Task: estimate the binary-encounter-Bethe (BEB) theory on G0W0 levels//ωB97X-D3(BJ) result for gaseous HfCl(NMe2)2 (name: chlorobis(dimethylamido)hafnium) (remark: not checked against measurements).
Answer: total electron-impact ionization cross section at 8 eV 0.453 Å², total electron-impact ionization cross section at 10 eV 1.29 Å², total electron-impact ionization cross section at 12 eV 2.52 Å², total electron-impact ionization cross section at 15 eV 5.46 Å², total electron-impact ionization cross section at 20 eV 11.2 Å² and total electron-impact ionization cross section at 30 eV 19.0 Å²

Q: What does r²SCAN give for an extra C atom in amorphous Ta50N32O18 (mean over cells) (remark: not checked against measurements; a most stable site has a host atom moved to another place, and a lower one may have been missed; a cell of the glass isn't fully settled; the settled glass's own saddles weren't calculated, which makes the barrier unsure; leaves out a cell with no converged saddle; a learned potential made the glass)?
A: The zero-point correction to the activation energy of diffusion is -0.03 eV.

Q: What does r²SCAN give for Zn at the coincidence interface of Ru(0001) with Ti(0001) (one solute atom per 1.01 nm², matched at 16:13 surface cells, rotated by 13.9°, Ti strained by 2.2% and 2.2%) (remark: not checked against measurements; an idealized interface, with no sites tried inside the Ti)?
A: The segregation energy from a substitutional site in bulk Ru (negative if bound) (most stable site) is -0.55 eV.

Task: estimate the RPBE//rev-vdW-DF2 result for the reaction CoCp(CO)2* → Co(cyclo[CCHCHCHCH])(CO)2* + H* on Co/Si-terminated CoSi(100) precovered with 6.4 Cl per nm² (1.56 nm² cell).
Answer: energy of the transition state less that on the clean surface, both relative to the gas 2.41 eV

Task: estimate the rev-vdW-DF2//r2SCAN+rVV10 result for the etch step (*Si)SiF3 + Br(g) → *Si• + SiBrF3(g) (Br• breaking the last Si-Si back bond; once the site has reacted with 2 F2) on Si(111) with one F on each top Si atom (1.15 nm² cell) (remark: not checked against measurements; an adsorbed atom starts beneath the surface).
Answer: desorption energy of the gaseous product 0.32 eV

Q: What does PBEsol on HSE06 geometries give for Ga-site Mn in GaAs (charge 0, spin 2, about C3v symmetry, nucleus: Ga with 4 As at 2.45 to 2.46 Å, 4.0 Å from the atom with the most spin, mean of 3 alike)?
A: The net spin on the atom (in its Voronoi cell) is 0.006 electrons.

Q: What does r²SCAN give for an In atom (bonded to 5 O at 2.09 to 2.35 Å) in amorphous indium-zinc oxide (1:1 In:Zn) (defect-free, quenched sample 6) (remark: such values missed their lab check, which had only other elements; a learned potential made the glass)?
A: The quadrupole coupling C_Q of ¹¹⁵In is -130 MHz and the field-gradient asymmetry η is 0.80.

Task: estimate the HISS result for Hf-site Al in ordered Hf0.5Zr0.5O2 [No. 7] (net spin 1 μB at charge 0 and 0 μB at charge -1) (remark: the same atoms are lower as another defect; such values missed their lab check).
Answer: relaxation energy (charge 0, from the geometry of charge -1) 1.57 eV, Huang Rhys factor (charge 0, from the geometry of charge -1) 44, effective phonon energy (charge 0, along the 0/-1 configuration coordinate) 31 meV, relaxation energy (charge -1, from the geometry of charge 0) 1.63 eV, Huang Rhys factor (charge -1, from the geometry of charge 0) 42 and effective phonon energy (charge -1, along the 0/-1 configuration coordinate) 34 meV

Q: What does r2SCAN on HSE06 geometries give for interstitial O adjacent to O-site S in alpha-quartz SiO2 [No. 154] (charge +1, spin 1/2, about C1 symmetry, nucleus: O with 2 Si at 1.62 Å, 3.07 Å from the atom with the most spin)?
A: The quadrupole coupling eQVzz/h of ¹⁷O is -4.98 MHz and the net spin on the atom (in its Voronoi cell) is 0.026 electrons.

Q: What does HSE06//r2SCAN+rVV10 give for the removal of one surface atom as GeO(g) on Cl-terminated Ge(111) (one Cl per top Ge) with 21.7 O per nm² adsorbed (1.25 nm² cell) (remark: not checked against measurements; a rebuilt layer, which a real surface needn't reach; an upper bound)?
A: The removal energy (at the easiest site found, with any ligands taken from the surface) is 7.15 eV.

Task: estimate the r2SCAN ΔSCF on r2SCAN+rVV10 geometries result for a Cl atom (bonded to 3 Co of the surface; one of 3 alike) of reacted InCl3 (split into In (on Co) and 3 × Cl (on Co)) on clean Co(0001) (coverage 1.19 per nm²) (remark: its lab check passed, but had no case like this; other products may be lower).
Answer: core-level Cl 2p3/2 binding energy (from the Fermi level, calibrated to one measured line) 198.72 eV

Q: What does r2SCAN+rVV10 give for the reaction O-AlMeCl* + H2O → O-AlCl(OH)* + CH4 (co-reactant's ligand exchange; following O-H* + AlMe2Cl → O-AlMeCl* + CH4; the grafted Al is bonded to one O and one OH of the surface) on non-crystalline HfO2 bearing 6.7 surface OH groups per nm² (1.19 nm² cell) (remark: one patch of a glass that a learned potential made)?
A: The zero-point correction to the activation barrier (from the adsorbed state) is -0.10 eV, the zero-point correction to the transition-state energy (relative to the separated reactants) is 0.01 eV, the zero-point correction to the adsorption energy before reaction is 0.11 eV and the zero-point correction to the reaction energy (from the separated reactants to the separated products) is 0.07 eV.